Computed values

| formula | space group | case | method | remark | surface energy σ [J/m²] |
|---|---|---|---|---|---|
| LiAgGe₂Cl₆(100) surface | Pa3̄, no. 205 | - | r²SCAN | - | 0.1 |
| K₂NaAgAl₄S₈(100) surface | P2₁/c, no. 14 | - | r²SCAN+rVV10 | - | 0.6 |
| Ir₂Sn₃(011̄1) surface | P3̄m1, no. 164 | - | r²SCAN | - | 0.6 |
| PtTe(0001) surface | P6₃mc, no. 186 | - | r²SCAN+D4 | - | 0.2 |
| Hf₆O(112̄2) surface | P3̄1c, no. 163 | - | r²SCAN | - | 2.0 |
| CuInGe₂N₄(112) surface | I4̄, no. 82 | - | r²SCAN+rVV10 | - | 2.2 |
| BeSi2S | R3m | (11-23) surface | r²SCAN | may be polar | 1.1 |
| ScAlO3 | P63/mmc | (10-10) surface | r²SCAN | - | 1.4 |
| CdTeSe(100) surface | P2₁3, no. 198 | - | r²SCAN+rVV10 | - | 0.4 |
| C₁₄H₂₄(010) surface | C2/m, no. 12 | - | r²SCAN+rVV10 | - | 0.1 |
| TiTaVC₃(011̄2) surface | P3m1, no. 156 | - | r²SCAN | - | 1.6 |
| BaAl2Ge2 | I4/mmm | (105) surface | r²SCAN | - | 0.6 |
| V₂Mn₅Co₂Ga₃(001) surface | Immm, no. 71 | - | r²SCAN | - | 1.8 |
| MgInS₂(210) surface | Fd3̄m, no. 227 | - | r²SCAN | - | 0.1 |
| Ba2Sr2HgMn2O9 | P321 | (01-11) surface | r²SCAN+U | may be polar | 1.0 |
| Pd₁₆Se₇(111) surface | I4̄3m, no. 217 | - | r²SCAN | - | 0.8 |